DFT results

Within DFT (r2SCAN), PdAu9Ag2 [P4/mmm] is found to have a lattice constant a of 4.113 Å and a lattice constant c of 12.22 Å. Within hybrid DFT (HSE06), a (010) film of K2NaGaAs2 (about 7 Å thick, with Cs for the outermost K) is found to have an ionization potential of 1.74 eV.